{"compound": "NiZr₃S₆", "space_group": "No. 148", "method": "r²SCAN", "sulfur electric field gradient (V_zz) [×10²¹ V/m²]": 4.03, "S quadrupolar asymmetry parameter η_Q": 0.43, "magnitude of C_Q(S) [MHz]": 6.77, "highest S NQR frequency [MHz]": 3.49}
{"compound": "Nb2Fe3Pt4", "space_group": "C2/m", "method": "r²SCAN", "ħω_p [eV]": 3.42, "rms Fermi velocity ⟨v_F²⟩^(1/2) [×10⁵ m/s]": 3.36, "resistivity–mean free path product (ρλ) [×10⁻¹⁶ Ω m²]": 15.3, "minimum plasma energy ħω_p [eV]": 2.87, "largest principal plasma frequency [eV]": 3.90, "best-axis ρλ [×10⁻¹⁶ Ω m²]": 12.1}
{"compound": "LaMg₃Al₈", "space_group": "No. 156", "method": "r²SCAN", "remark": "metallic, and in good metals electrons carry most of the heat", "κ_e (Wiedemann–Franz, 300 K) [W m-1 K-1]": 33, "B/G ratio": 2.09, "longitudinal wave velocity [km s⁻¹]": 6.06, "S-wave velocity V_S [km s⁻¹]": 3.28, "average sound velocity [km s⁻¹]": 3.66, "Debye temperature θ_D [K]": 405, "κ_L,min [W m-1 K-1]": 0.97}
{"compound": "Li₃Ca₂NpS₆", "space_group": "No. 12", "method": "r²SCAN", "formation energy [eV/atom]": -1.83}
{"compound": "V₄W₃Cr₂", "space_group": "No. 12", "method": "r²SCAN", "density of states at the Fermi level with spin-orbit coupling [per eV per atom]": 0.73, "binding energy per atom relative to free atoms (SOC included) [eV/atom]": 5.36}
{"compound": "FeRhPd₂", "space_group": "No. 59", "method": "r²SCAN", "saturation magnetisation μ_0M_s [T]": 1.06, "spin polarization of the density of states at the Fermi level [%]": -55}
{"compound": "ZrInSn", "space_group": "No. 63", "method": "r²SCAN", "C44 [GPa]": 45.7, "C55 [GPa]": 91.4, "C66 [GPa]": 60.9}
{"compound": "CoPdP₂O₇", "space_group": "No. 5", "method": "r2SCAN+U shifted to the HSE06 gap", "theoretical energy difference ΔE (absorption onset minus band gap) [eV]": 0.10, "threshold energy for direct absorption of 10 per micrometer [eV]": 3.26, "direct absorption coefficient at 589 nm [per μm]": 0.00, "limiting efficiency of a 0.5-micrometre-thick solar cell based on the direct absorption spectrum [%]": 7.4}
{"compound": "Cu₂BS₃", "space_group": "No. 36", "method": "r²SCAN", "ħω_p [eV]": 2.53, "rms Fermi velocity ⟨v_F²⟩^(1/2) [×10⁵ m/s]": 2.35, "resistivity–mean free path product (ρλ) [×10⁻¹⁶ Ω m²]": 19.3, "minimum plasma energy ħω_p [eV]": 2.19, "largest principal plasma frequency [eV]": 2.73, "best-axis ρλ [×10⁻¹⁶ Ω m²]": 16.8}
{"compound": "LiSr2(CN2)Br3", "space_group": "Fd-3m", "method": "r²SCAN", "band gap pressure coefficient [meV/GPa]": 85.6, "theoretical V(dE_g/dV) [eV]": -3.49, "theoretical V(∂E_g^dir/∂V) [eV]": -3.50, "bulk modulus B [GPa]": 40.8}
{"compound": "Mg₃(AsO₄)₂", "space_group": "No. 82", "method": "r2SCAN shifted to the HSE06 gap", "static refractive index n(0)": 1.71, "clamped-ion dielectric permittivity ε(∞)": 2.91, "index of refraction n for 589 nm light": 1.72, "zero-frequency electronic birefringence Δn(0)": 0.036, "589 nm birefringence": 0.037, "Abbe number": 58}
{"compound": "MgO", "space_group": "No. 136", "method": "r²SCAN", "average electron effective mass [m_0]": 0.39}
{"compound": "Ni₃PtO₂(BO₃)₂", "space_group": "No. 12", "method": "r2SCAN+U", "average atomic basin volume of nickel from Bader analysis [Å3]": 8.8, "average atomic basin volume of platinum from Bader analysis [Å3]": 12.3, "average atomic basin volume of boron from Bader analysis [Å3]": 1.6, "average atomic basin volume of oxygen from Bader analysis [Å3]": 11.6}
{"compound": "V₃GeN", "space_group": "No. 63", "method": "r²SCAN", "partial DOS of V 3d states at E_F per eV and V atom": 1.11, "partial DOS of Ge 4s states at E_F per eV and Ge atom": 0.014, "partial DOS of Ge 4p states at E_F per eV and Ge atom": 0.12, "partial DOS of N 2p states at E_F per eV and N atom": 0.087}
{"compound": "Y₃PtGa₃Ge₂", "space_group": "No. 189", "method": "r²SCAN", "Y 4d orbital occupancy per atom": 2.1, "mean energy of the filled yttrium 4d states measured from the Fermi level [eV]": -2.98, "Pt 5d orbital occupancy per atom": 8.9, "mean energy of the filled platinum 5d states measured from the Fermi level [eV]": -4.29, "Ga 4s orbital occupancy per atom": 1.1, "mean energy of the filled gallium 4s states measured from the Fermi level [eV]": -7.15}
{"compound": "La₂Co₂Te", "space_group": "No. 194", "method": "r²SCAN", "L* (CIELAB colour)": 72, "a* value": 1, "color parameter b*": 1, "C*": 1}
{"compound": "BaSrPuO₆", "space_group": "No. 149", "method": "r2SCAN shifted to the HSE06 gap with spin–orbit coupling", "ordinary refractive index at 589 nm": 2.25, "real part of the refractive index for E ∥ c at 589 nm": 2.29}
{"compound": "PbSeO₄", "space_group": "No. 88", "method": "r²SCAN", "average electron effective mass [m_0]": 0.57}
{"compound": "RbNa₂B₆O₁₀Cl", "space_group": "No. 19", "method": "r²SCAN", "ΔE_hull [meV per atom]": 1, "cohesive energy of the solid [eV/atom]": 6.01, "crystal density [g/cm³]": 2.54}
{"compound": "BaGa₂UCl₈", "space_group": "No. 47", "method": "r2SCAN+rVV10", "atomic volume [Å³/atom]": 28.1}
{"compound": "FrLi₂I₃", "space_group": "No. 115", "method": "r2SCAN+rVV10", "I 5p orbital occupancy per atom": 5.7, "occupied I 5p band center relative to the valence band maximum [eV]": -0.96}
{"compound": "HfGe(BO3)2", "space_group": "R-3", "method": "r²SCAN", "bulk elastic modulus [GPa]": 129}
{"compound": "Sc₆Te₂S", "space_group": "No. 12", "method": "r²SCAN", "free-carrier plasma energy without interband screening [eV]": 2.27, "minimum Drude plasma frequency over polarization directions [eV]": 1.44, "lowest-energy plasmon [eV]": 16.45, "solar absorptance of an opaque sample [%]": 50, "T_vis of a 10 nm film [%]": 34, "bandwidth of hyperbolic dispersion [eV]": 0.00}
{"compound": "C₁₆H₂₆Cl₂N₄O₄Pt", "space_group": "No. 2", "method": "r2SCAN+rVV10 shifted to the HSE06 gap", "static refractive index n(0)": 1.84, "clamped-ion dielectric permittivity ε(∞)": 3.38, "index of refraction n for 589 nm light": 1.91, "zero-frequency electronic birefringence Δn(0)": 0.238, "589 nm birefringence": 0.333, "Abbe number": 12}
{"compound": "Ca₂PdPt₃", "space_group": "No. 166", "method": "r²SCAN", "bulk elastic modulus [GPa]": 137}
{"compound": "NbAs2", "space_group": "C2/m", "method": "r²SCAN", "Nb 4d orbital occupancy per atom": 4.3, "mean energy of the filled niobium 4d states measured from the Fermi level [eV]": -2.62, "As 4s orbital occupancy per atom": 1.6, "mean energy of the filled arsenic 4s states measured from the Fermi level [eV]": -11.00, "As 4p orbital occupancy per atom": 3.4, "mean energy of the filled arsenic 4p states measured from the Fermi level [eV]": -3.26}
{"compound": "Ti3Ta3B4", "space_group": "Amm2", "method": "r²SCAN", "absolute local spin moment on Ti including SOC [μ_B]": 0.15, "total spin moment M_spin with spin–orbit coupling (SOC) [μB per formula unit]": 0.86}
{"compound": "Ta₆PtSn", "space_group": "No. 200", "method": "r²SCAN", "imaginary part of the dielectric constant due to interband transitions at 3 eV": 18, "imaginary part of the dielectric constant due to interband transitions at 5 eV": 12}
{"compound": "CaPdIn₄", "space_group": "No. 63", "method": "r²SCAN", "calcium electric field gradient (V_zz) [×10²¹ V/m²]": 2.02, "Ca quadrupolar asymmetry parameter η_Q": 0.17, "magnitude of C_Q(Ca) [MHz]": 1.99, "highest Ca NQR frequency [MHz]": 0.425}
{"compound": "Rb₃La₃USe₈", "space_group": "No. 166", "method": "r2SCAN+rVV10", "maximum spin moment within an atomic sphere [μ_B]": 2.01}
{"compound": "La₂Ir₉B₆", "space_group": "No. 191", "method": "r²SCAN", "imaginary part of the dielectric constant due to interband transitions at 3 eV": 13, "imaginary part of the dielectric constant due to interband transitions at 5 eV": 12}
{"compound": "La₂ZnTiO₆", "space_group": "No. 14", "method": "r²SCAN", "elastic shear modulus [GPa]": 72.8, "Young's modulus [GPa]": 190, "ν": 0.31, "crystal density [g/cm³]": 6.54, "bulk modulus B [GPa]": 164, "Ranganathan–Ostoja-Starzewski anisotropy index": 0.21}